[CCSD(T)//ωB97X-D3(BJ)] unimolecular decomposition of LuBr2(g) to LuBr(g) and Br(g) (remark: not checked against measurements): energy required to break the bond at T = 0 K = 3.72 eV
[ωB97M-V//ωB97X-D3(BJ)] gas-phase dissociation GeMe3(NEtMe) → GeMe2(NEtMe) + CH3 (remark: not checked against measurements): energy required to break the bond at T = 0 K = 3.29 eV
[PBE0-D3(BJ)//ωB97X-D3(BJ)] the gas-phase dissociation TiCpBr → TiBr + Cp (remark: not checked against measurements): energy required to break the bond at T = 0 K = 4.55 eV
[PBE0-D3(BJ)//ωB97X-D3(BJ)] gas-phase dissociation GeMe3(NMe2) → GeMe3 + NMe2 (remark: not checked against measurements): energy required to break the bond at T = 0 K = 3.08 eV
[ωB97M-V//ωB97X-D3(BJ)] the gas-phase dissociation CH2OMe → CH3OCH + H, parent molecule: methoxymethyl radical (remark: not checked against measurements): energy required to break the bond at T = 0 K = 3.38 eV
[B2GP-PLYP-D3(BJ)//ωB97X-D3(BJ)] bond scission in a free Rh(OAc)3 molecule to form Rh(OAc)2 and OAc (remark: not checked against measurements): energy required to break the bond at T = 0 K = 3.03 eV
[r²SCAN-D4//ωB97X-D3(BJ)] gas-phase dissociation Ru(allyl)2(CO) → Ru(allyl)(CO) + allyl (remark: not checked against measurements): energy required to break the bond at T = 0 K = 2.83 eV
[ωB97M-V//ωB97X-D3(BJ)] unimolecular decomposition of C2H2(g) to C2H(g) and H(g), parent molecule: acetylene (remark: not checked against measurements): energy required to break the bond at T = 0 K = 5.82 eV
[ωB97M-V//ωB97X-D3(BJ)] the gas-phase dissociation Hmmp → CH3OCH2C(CH3)2 + OH, parent molecule: 1-methoxy-2-methyl-2-propanol (remark: not checked against measurements): energy required to break the bond at T = 0 K = 4.13 eV
[B2GP-PLYP-D3(BJ)//ωB97X-D3(BJ)] the gas-phase dissociation TiClBr3 → TiBr3 + Cl (remark: not checked against measurements): energy required to break the bond at T = 0 K = 4.13 eV
[ωB97M-V//ωB97X-D3(BJ)] the gas-phase dissociation SnCl3(NH2) → SnCl2(NH2) + Cl (remark: not checked against measurements): energy required to break the bond at T = 0 K = 3.61 eV
[PBE0-D3(BJ)//ωB97X-D3(BJ)] gas-phase dissociation AlCpH → AlH + Cp (remark: not checked against measurements): energy required to break the bond at T = 0 K = 2.29 eV